Computed values

P3121 IrGe4(0001) on Fm-3m Au(111) by r2SCAN+rVV10 -> work of interfacial separation 2.11 J m-2, shortest film–substrate distance 2.51 Å, CPD -0.723 eV
Ge5Te4Se (I4/mmm) by HSE06 with spin-orbit coupling where it matters, over all directions -> conduction-band effective mass 0.14 mₑ
C2 BaTi2O5(10-1) on Amm2 BaTiO3(010) by r2SCAN+rVV10 -> work of interfacial separation 2.04 J m-2, shortest film–substrate distance 1.87 Å, interface dipole 0.241 eV
alpha-bismuth tantalate by r2SCAN meta-GGA -> crystallographic density Dx 9.06 g cm⁻³, energy relative to the most stable decomposition products -32 meV per atom, cohesive energy (E_coh) 6.03 eV/atom [measured: BiTaO4 (phase not stated): density = 9.149 g/cm³ (from XRD lattice parameters)]
MoO3/PtTe2 van der Waals heterostructure by r2SCAN+rVV10 (remark: unreliable, as it has next to no gap) -> binding energy Eb 16.6 meV/Å^2, interlayer separation 3.08 Å
Hf1 Pt1 Zn2 (F-43m) by r2SCAN meta-GGA -> magnetization M 0.0 μB/atom
PtS2/PtSeS van der Waals heterostructure by r2SCAN+rVV10 with HSE06 band edges -> conduction band step from PtSeS to PtS2 0.325 eV
TiO2(100) (P42/mnm) with a NaTlO2(10-14) overlayer by r2SCAN+rVV10 -> work of interfacial separation 0.638 J m-2, shortest film–substrate distance 1.78 Å, interface dipole -1.76 eV